| crystal | case | theory | remark | shortest N-Hf distance from the solute [Å] | shortest N-O distance from the solute [Å] | Bader charge of the N solute [e] | Voronoi volume of the N solute [Å³] |
|---|---|---|---|---|---|---|---|
| N-substituted O site at the (110) twin boundary of monoclinic-phase HfO2 | most stable site, charge -1, one solute atom per 1.15 nm² | r²SCAN | no finite-size charge correction | 2.08 | 2.60 | -1.78 | 12.4 |